Calculated properties

Within r2SCAN meta-GGA, orthorhombic Co2Ir3Y [Cmmm] (remark: doubtful: it includes the strain energy of another functional's geometry) is found to have an energy of mixing from YCo5 and YIr5 in the P6/mmm structure of 85.23 meV/atom.